First-principles data

Au2SbF8 [C2/m], sheet, 1 layer; r2SCAN+D3(BJ) (remark: doubtful); work function Φ: 8.17 eV
In8N3As5 [I-4m2, no. 119], neutral V_N (site 1 of 2), supercell of 32 atoms; HSEsol; mean density of states in a window of roughly ±0.4 eV centred on EF: 0.145 states/eV per atom
Al3Pt [Pnma, no. 62], (100) surface, 6.8 Å thick film; mBEEF (remark: doubtful: it includes the strain energy of another functional's geometry); surface energy γ: 1.35 J/m²
Ga4NiCa [Pmma, no. 51], Au_Ni, 1 out of 4; r2SCAN; lattice parameter a: 7.589 Å; unit-cell edge length b: 4.008 Å; length of lattice vector c: 7.065 Å; average distance from the dopant site to its 9 nearest neighbors: 2.706 Å; relative change in volume per atom: 3.890 %
Ni3Rh [Pm-3m, no. 221], (111) surface, 4.1 Å thick film; r2SCAN (remark: doubtful: it includes the strain energy of another functional's geometry); surface energy γ: 1.97 J/m²
CaRuFeP2 [I-4m2], Se substituting for P, 1 in 10; v2-sregTM; mean density of states in a window of roughly ±0.4 eV centred on EF: 0.438 states/eV per atom
cesium diuranate (Cs2U2O7) [C2/m, no. 12], neutral V_O (3-fold site), supercell size: 33 atoms, reference: pure elements; r2SCAN (remark: doubtful: it includes the strain energy of another functional's geometry); defect formation energy: 5.20 eV
Bi2EuO4Cl [P4/mmm, no. 123], Br_Cl, 1 out of 4; r2SCAN; mean density of states in a window of roughly ±0.4 eV centred on EF: 0.122 states/eV per atom; degree of spin polarisation around EF: 99.68 %; total spin magnetic moment of the cell: 24 Bohr magnetons; maximum site-projected spin moment: 5.880 Bohr magnetons